According to r2SCAN+U, MnPbSr2O6 (space group P21/c) has a volume of 12.8 Å³/atom.